Formula, Method, Result
Al0.25Ga0.75As/GaAs(001) interface, r2SCAN, valence band offset of Al0.25Ga0.75As with respect to GaAs -0.13 eV; conduction band offset of Al0.25Ga0.75As with respect to GaAs 0.21 eV
In0.25Ga0.75As/GaAs(001) interface, HSE06, valence band offset of In0.25Ga0.75As with respect to GaAs 0.12 eV; conduction band offset of In0.25Ga0.75As with respect to GaAs -0.25 eV
Ge/Si(111) heterojunction, HSE06, valence band offset of Ge with respect to Si 0.95 eV; conduction band offset of Ge with respect to Si 0.35 eV
AlN/GaN(0001) interface, r2SCAN, valence band offset of AlN with respect to GaN -0.50 eV; conduction band offset of AlN with respect to GaN 1.51 eV